AlB2PAs2 (Imm2) by r²SCAN -> theoretical smallest direct gap 1.628 eV